* Cr(SO4)F [#15], (10-1)-oriented surface, O termination above CrSO2F: r2SCAN+U local magnetic moment of the topmost Cr atoms 2.35 Bohr magnetons
* C12H12CdCl2N2O2 [#2], Cd vacancy defect (VCd): r2SCAN+rVV10 with HSE06 band edges (remark: further charges may be stable) zero-phonon line for hole capture in charge state -2 2.10 eV, reorganisation energy λ for hole capture by a centre of charge -2 0.70 eV, peak emission energy E_em for hole capture at charge -2 (if radiative) 1.40 eV, emission linewidth at 300 K for hole capture by the -2 charge state 0.49 eV
* magnesium tin nitride (MgSnN2) [#122], N-on-Sn antisite (NSn): r2SCAN with HSE06 band edges number of unpaired electrons in the 0 charge state 1
* MgIn2TiO6 [#146], (11-20)-oriented surface, 2 O termination above O, from the bulk band edges: HSE06 E_vac − E_VBM 8.04 eV
* PbNb3S6 [#193], (10-10)-oriented surface, NbS2 termination above PbNbS2: r2SCAN Nb surface-atom displacement along the outward normal, referenced to the slab center -0.32 Å, S surface-atom displacement along the outward normal, referenced to the slab center 0.05 Å
* Ca2LaCu6 [#191], (0001)-oriented surface, a half layer of Ca2La termination above 6 Cu: r2SCAN surface energy γ 1.10 J m⁻²
* gadolinium pyrogermanate (Gd2Ge2O7) [#12], (110)-oriented surface, 2 O termination above Gd, from the bulk band edges: HSE06 E_vac − E_CBM 2.06 eV
* MgHgSe2 [P3m1], (11-20) surface, ending in MgHgSe2 over MgHgSe2, from the bulk band edges: HSE06 E_vac − E_CBM 4.82 eV